O3-NaScO2 | PBE | mass per unit volume 3.46 g/cm3 | energy relative to competing phases -176 meV/atom | cohesive energy (E_coh) 5.70 eV per atom